Calculations on monoclinic FeTe3O7Cl [P2_1/c] with r2SCAN+U+rVV10 yield an unsigned on-site spin magnetic moment (Fe, w/ SOC) of 3.83 μ_B. Calculations on monoclinic PuWB3 [P2_1/m] with r2SCAN yield an unsigned on-site spin magnetic moment (Pu, w/ SOC) of 4.10 μ_B. Calculations on tetragonal CoNi9Sb2 [P4/mmm] with r2SCAN yield an unsigned on-site spin magnetic moment (Co, w/ SOC) of 2.12 μ_B and a total spin magnetic moment with spin-orbit coupling of 3.97 μB per formula unit. With r2SCAN+U, we obtain for tetragonal Tl2NiF4 [I4/mmm] an unsigned on-site spin magnetic moment (Ni, w/ SOC) of 1.73 μ_B. Calculations on monoclinic NaHgMnCl6 [C2/c] with r2SCAN+U+rVV10 yield an unsigned on-site spin magnetic moment (Mn, w/ SOC) of 3.79 μ_B. Calculations on K3NpO4 [P2/c] with r2SCAN yield an unsigned on-site spin magnetic moment (Np, w/ SOC) of 1.65 μ_B and a total spin magnetic moment with spin-orbit coupling of 1.88 μB per formula unit. With r2SCAN+U, we obtain for trigonal RbPuCl6 [P-31c] an unsigned on-site spin magnetic moment (Pu, w/ SOC) of 3.06 μ_B. With r2SCAN, we obtain for monoclinic Na2SrPuS4 [P2/m] an unsigned on-site spin magnetic moment (Pu, w/ SOC) of 3.80 μ_B and a total spin magnetic moment with spin-orbit coupling of 3.85 μB per formula unit. With r2SCAN+rVV10, we obtain for monoclinic Cs2ThPuS4 [P2/m] an unsigned on-site spin magnetic moment (Pu, w/ SOC) of 4.86 μ_B. Calculations on monoclinic RaCoPoO6 [C2] with r2SCAN+U yield an unsigned on-site spin magnetic moment (Co, w/ SOC) of 0.94 μ_B. Calculations on tetragonal Ba2MnPt4Sb3 [P-4m2] with r2SCAN yield an unsigned on-site spin magnetic moment (Mn, w/ SOC) of 4.20 μ_B. Calculations on orthorhombic Bi12FeO20 [I222] with r2SCAN+U yield an unsigned on-site spin magnetic moment (Fe, w/ SOC) of 3.15 μ_B and a total spin magnetic moment with spin-orbit coupling of 3.99 μB per formula unit. Calculations on monoclinic In2U3Se6 [C2/m] with r2SCAN+rVV10 yield an unsigned on-site spin magnetic moment (U, w/ SOC) of 2.27 μ_B. With r2SCAN+U+rVV10, we obtain for triclinic Rb2TlTiI6 [P-1] an unsigned on-site spin magnetic moment (Ti, w/ SOC) of 0.96 μ_B. With r2SCAN+rVV10, we obtain for monoclinic Rb2La2NpS6 [C2/m] an unsigned on-site spin magnetic moment (Np, w/ SOC) of 2.78 μ_B and a total spin magnetic moment with spin-orbit coupling of 2.87 μB per formula unit. With r2SCAN, we obtain for monoclinic Rb2K3TeO6 [C2/m] an unsigned on-site spin magnetic moment (O, w/ SOC) of 0.15 μ_B and a total spin magnetic moment with spin-orbit coupling of 1.00 μB per formula unit. With r2SCAN+U, we obtain for monoclinic RbK2PuF6 [P2_1/c] an unsigned on-site spin magnetic moment (Pu, w/ SOC) of 4.22 μ_B and a total spin magnetic moment with spin-orbit coupling of 4.86 μB per formula unit. With r2SCAN, we obtain for tetragonal SrFeIrP2 [I-4m2] an unsigned on-site spin magnetic moment (Fe, w/ SOC) of 2.22 μ_B. Calculations on rhombohedral KNa2PuCl6 [R3] with r2SCAN+U yield an unsigned on-site spin magnetic moment (Pu, w/ SOC) of 4.56 μ_B and a total spin magnetic moment with spin-orbit coupling of 4.85 μB per formula unit. Calculations on rhombohedral CoPd2Sn4 [R-3m] with r2SCAN yield an unsigned on-site spin magnetic moment (Co, w/ SOC) of 1.14 μ_B. With r2SCAN+rVV10, we obtain for PuHI [P4/nmm] an unsigned on-site spin magnetic moment (Pu, w/ SOC) of 4.63 μ_B and a total spin magnetic moment with spin-orbit coupling of 5.88 μB per formula unit. Calculations on Ra2CdOsO6 [Fm-3m] with r2SCAN yield an unsigned on-site spin magnetic moment (Os, w/ SOC) of 0.83 μ_B. Calculations on tetragonal GdNiSb2 [P4/nmm] with r2SCAN yield an unsigned on-site spin magnetic moment (Gd, w/ SOC) of 7.07 μ_B. With r2SCAN, we obtain for rhombohedral Ba2Rh3IrO12 [R3m] an unsigned on-site spin magnetic moment (Rh, w/ SOC) of 0.68 μ_B, an unsigned on-site spin magnetic moment (Ir, w/ SOC) of 0.34 μ_B and a total spin magnetic moment with spin-orbit coupling of 3.78 μB per formula unit. Calculations on rhombohedral Nb2MoTe4Se2 [R3m] with r2SCAN+rVV10 yield an unsigned on-site spin magnetic moment (Nb, w/ SOC) of 0.43 μ_B. Calculations on tetragonal PaUO4 [P4/mmm] with r2SCAN+U yield an unsigned on-site spin magnetic moment (Pa, w/ SOC) of 0.32 μ_B, an unsigned on-site spin magnetic moment (U, w/ SOC) of 2.00 μ_B and a total spin magnetic moment with spin-orbit coupling of 2.77 μB per formula unit. Calculations on TlNiIO6 [P312] with r2SCAN yield an unsigned on-site spin magnetic moment (Ni, w/ SOC) of 1.62 μ_B. With r2SCAN, we obtain for tetragonal Fr2MnH5 [I4mm] an unsigned on-site spin magnetic moment (Mn, w/ SOC) of 2.83 μ_B. Calculations on Ca2Sc3Sb4 [P21/c] with r2SCAN+rVV10 yield an unsigned on-site spin magnetic moment (Sc, w/ SOC) of 0.20 μ_B and a total spin magnetic moment with spin-orbit coupling of 0.97 μB per formula unit. Calculations on trigonal MnUI6 [P-31m] with r2SCAN+U+rVV10 yield an unsigned on-site spin magnetic moment (Mn, w/ SOC) of 4.60 μ_B and an unsigned on-site spin magnetic moment (U, w/ SOC) of 1.94 μ_B. Calculations on trigonal KRuIrO6 [P312] with r2SCAN yield an unsigned on-site spin magnetic moment (Ru, w/ SOC) of 1.14 μ_B, an unsigned on-site spin magnetic moment (Ir, w/ SOC) of 0.75 μ_B and a total spin magnetic moment with spin-orbit coupling of 0.19 μB per formula unit. With r2SCAN, we obtain for monoclinic V3CoIr6 [P2_1/m] an unsigned on-site spin magnetic moment (Co, w/ SOC) of 1.78 μ_B and a total spin magnetic moment with spin-orbit coupling of 0.25 μB per formula unit.